* La$_{2}$Au$_{3}$Ag in Fmmm, Cd substitutional on Au (site 1 of 2), 1 in 18: r²SCAN+SOC (remark: doubtful: it includes the strain energy of another functional's geometry) substitution energy 0.6 eV
* Sr4RhAg in C2/c: PBEsol (remark: without LO-TO splitting) highest zone-center phonon 144 cm⁻¹
* GeSb$_{2}$Te$_{4}$ in R3m, Co substitutional on Ge, 1 in 4: optB88-vdW (remark: doubtful: it includes the strain energy of another functional's geometry) substitution energy 1.8 eV
* Sr5Mg, (10-10) film, about 12 Å thick ({11-20} on the underlying hexagonal axes): LDA (remark: doubtful) density of states within about 0.2 eV of the Fermi level 0.607 states/eV per atom
* ScCu$_{8}$Sn$_{3}$ in P3m1, neutral Sn vacancy (next to 12 Cu and 4 Sn), 36-atom cell, from the pure elements: r²SCAN+SOC (remark: doubtful: it includes the strain energy of another functional's geometry) formation energy -0.3 eV
* ZrNi$_{4}$In in F$\bar{4}$3m, Ga substitutional on In, 1 in 4: HSE06 density of states within about 0.4 eV of the Fermi level 0.582 states/eV per atom
* MoTe$_{2}$, Al substitutional on Mo in a sheet, 1 in 12: PBEsol (remark: doubtful) computed widest gap near the Fermi level 0.485 eV
* (101) ZrW$_{4}$Mo$_{5}$ surface in P4/mmm, 12.4 Å film: r²SCAN+SOC density of states within about 0.2 eV of the Fermi level 0.698 states/eV per atom
* (100) Ni$_{3}$Si surface in I4/mmm, 7.0 Å film: r2SCAN mean distance to the nearest neighbour 2.335 Å, distance between the film's outermost nuclei 5.249 Å, shortest distance between two atoms 2.308 Å
* ordered In$_{0.5}$Ga$_{0.5}$P$_{0.75}$As$_{0.25}$, slab cut parallel to the (11$\bar{2}$0) plane, about 10 Å thick (on the ordered crystal's own axes), with Sb for the outermost As: r2SCAN electron affinity 3.7 eV
* In$_{5}$Ga$_{2}$P$_{4}$As$_{3}$ in Cm, neutral As vacancy (site 3 of 3), 42-atom cell: r2SCAN (remark: doubtful: the moment doesn't fit the electron count, so bands are partly filled on this k-mesh) net spin moment of the cell 0.870 μB, largest spin moment on one atom 0.099 μB
* Y$_{5}$TeSe$_{5}$ in P$\bar{1}$, neutral Y vacancy (site 2 of 3), 33-atom cell: r2SCAN density of states within about 0.4 eV of the Fermi level 0.300 states/eV per atom
* La$_{2}$Co$_{2}$Si in R$\bar{3}$m: r²SCAN+SOC density of states within about 0.4 eV of the Fermi level 0.973 states/eV per atom
* TiRh$_{2}$Si in I4/mmm, neutral Rh-on-Ti antisite, 32-atom cell, from the pure elements: HSE06 (remark: doubtful: it includes the strain energy of another functional's geometry) formation energy 1.9 eV
* Rb$_{2}$LiAsO$_{4}$ in P2$_{1}$, Sr substitutional on Rb (7-fold site), 1 in 8: PBEsol (remark: doubtful: it relaxed to a cell whose proportions differ from the given one's by over 8%) computed widest gap near the Fermi level 1.685 eV, computed gap between filled and empty levels 0.362 eV
* Ti$_{5}$Cu$_{3}$Al$_{2}$ in P3m1, neutral Al vacancy (site 1 of 2), 40-atom cell: HSE06 density of states within about 0.4 eV of the Fermi level 0.564 states/eV per atom